BaIr2B2 (I4/mmm, tetragonal), (101) face, 3.7 Å film; HSE06; computed energy gap: 0.00 eV
Ba3Rh7B2 (C2/m, monoclinic), neutral vacant Ba site (Va_Ba) (20-fold site), 36-atom cell, from the pure elements; rev-vdW-DF2 (remark: doubtful: it includes the strain energy of another functional's geometry); defect formation energy: 2.28 eV
CsMgInAs2 (C2/m, monoclinic), (010) face, 6.6 Å film; r2SCAN; surface energy σ: 0.53 J/m^2
Cs4RhO4 (C2/m, monoclinic), (010) face, 6.6 Å film; r2SCAN+D3(BJ)-ATM; net magnetic moment μ: 0.33 μB per atom
La3Bi2Te (P-3m1), neutral Te vacancy, 24-atom cell; r2SCAN; average nearest-neighbor outward relaxation at the defect site: -0.004 Å; largest atomic shift in the host crystal: 0.042 Å
K4NaAt5 (R-3m); HSEsol; computed energy gap: 3.59 eV
InAl5PAs5 (Cm, monoclinic); PET-OMat-S (machine-learned potential); average volume per atom: 24.0 Å³/atom
PtAg4Cu3 (Pmmm); r2SCAN+SOC; DOS within ~0.4 eV of EF: 0.273 states/eV per atom